We ran DFT-PBEsol on mixed 1/2⟨111⟩ dislocation (character angle 71°) with an Cl interstitial in Ta in Im-3m (dislocation with b = 1/2⟨111⟩ lying along ⟨111⟩ in the (110) slip plane, defect–image distance 8.5 Å along the line) and found that its distance between Cl and its closest neighboring atom in the bulk is 2.21 Å and its Löwdin atomic charge on Cl (bulk) is 0.56 e.